{"compound": "c-Si", "system": "Mo_i defect, charge +1, spin 1/2, about C3v symmetry, nucleus: Si with 4 Si at 2.34 to 2.39 Å and 1 Mo at 2.49 Å, 2.49 Å from the atom with the most spin", "method": "HSE06", "remark": "sensitive to the k-mesh; rough, as it's sensitive to the k-mesh; the isotropic part lacks core polarization", "Fermi-contact hyperfine coupling a for silicon-29 [MHz]": 46.4, "A_dip(²⁹Si) (A∥ = A_iso + 2A_dip) [MHz]": -0.65}
{"compound": "gaseous FeBr", "system": "name: iron monobromide", "method": "ωB97M-V//ωB97X-D3(BJ)", "remark": "not checked against measurements", "VDE of the anion [eV]": 1.87}
{"compound": "gas-phase reaction Al(OiPr)3 → AlH(OiPr)2 + Me2CO", "method": "PBE0-D3(BJ)", "remark": "not checked against measurements; the saddle lies below the separated products", "ΔH^‡(298 K), single step [kJ/mol]": 139.2, "S_TS − S_reactants at 298 K and 1 bar, single step [J/(mol K)]": 18}
{"compound": "MoCl5 on Ru(0001) with one hcp-hollow O per four surface Ru atoms in a (2×2) arrangement", "system": "not dissociated, surface concentration 0.99E14 cm-2", "method": "r2SCAN+rVV10", "remark": "at best metastable, as a reacted form is lower in r2SCAN+rVV10", "deformation energy of the surface [eV]": 0.24, "adsorbate distortion energy [eV]": 2.17, "interaction energy of the deformed adsorbate and surface [eV]": -6.65, "nonlocal vdW term of the adsorption energy [eV]": -0.92, "change in zero-point vibrational energy on adsorption [eV]": 0.02, "maximum adsorbate vibrational wavenumber (harmonic approximation) [cm⁻¹]": 376}
{"compound": "fluorinated rutile SnO2(110), with 4.7 terminal F and 4.7 bridging F per nm², after adsorbing 6.2 HF per nm²", "system": "1.29 nm² cell", "method": "r2SCAN+rVV10", "remark": "a rebuilt layer, which a real surface needn't reach; sensitive to the slab's thickness", "⟨q_Bader⟩ before modification, lifted surface O bonded to 3 added H [e]": -1.30, "mean Bader charge of lifted surface O bonded to 3 H from the added atoms, after modification [e]": -1.22}
{"compound": "system of two uncharged Mg atoms in free space", "system": "lowest-energy spin-unrestricted solution found", "method": "scalar-relativistic CCSD(T)", "remark": "unlike r2SCAN's", "net number of unpaired electrons at 2 Å": 0.00}
{"compound": "polar orthorhombic (Pca21) ZrO2 with Ca on 3.12% of the cation sites and Mo on 3.12% of the cation sites", "system": "σ = 0, single SQS configuration, Zr30CaMoO64", "method": "r2SCAN+rVV10", "effective coordination number of O": 3.3, "mean bond distance of O to its bonded neighbours [Å]": 2.134}
{"compound": "reaction Pt(MeCp)(CH3)3* → Pt(CH3)3* + (MeCp)* on Pt(111)", "method": "r2SCAN+rVV10//rev-vdW-DF2", "remark": "this method puts whole depositions too far uphill", "ΔE_rxn (species adsorbed separately) [eV]": -2.55}
{"compound": "methylated amorphous SiO2 with 2.8 Si-CH3/nm² and 1.4 OH/nm² (model of SiOCH)", "system": "reaction O-H* + PCl3 → O-PCl2* + HCl, cell footprint 1.45 nm², gas pressure set to 10 Pa", "method": "transition-state theory on HSE06-D3(BJ)//r2SCAN+rVV10", "remark": "not checked against measurements; one patch of a glass that a learned potential made; the slab may have a lower form", "Arrhenius activation energy for product desorption into the gas phase at 250 °C [eV]": 0.22, "log10[k_des(product) (s⁻¹)] at 250 °C": 11.9}
{"compound": "cristobalite-like GeSe2", "space_group": "I-42d", "system": "substitutional gadolinium impurity at the germanium site, with chemical potentials relative to the elements of 0 eV for Gd and 0 eV for Ge", "method": "r2SCAN+rVV10 with HSE06 band edges + a polaron self-interaction correction", "remark": "not converged with the cell's size; the guest's 4f shell is frozen; not checked against measurements", "formation energy at the VBM for charge state 0 [eV]": -2.18}
{"compound": "CH on Rh(111)", "system": "cell cross-section 1.01 nm^2", "method": "optB88-vdW//rev-vdW-DF2", "average formation energy per adsorbed species at 13.9 per square nanometre, relative to CH4 and H2 in the gas phase [eV]": 1.26, "average formation energy per adsorbed species at 15.9 per square nanometre, relative to CH4 and H2 in the gas phase [eV]": 1.43}
{"compound": "vacant O site in amorphous Ga–Zn oxide (Ga:Zn = 1:2)", "system": "model 4 (156 atoms/cell), Fermi level at E_C, reservoir ½O2", "method": "DD-PBE0", "remark": "a learned potential made the glass; not checked against measurements; the highest saddle's energy is only estimated", "formation plus migration energy for long-range diffusion, from the lowest-energy site, charge state +2 [eV]": 5.90}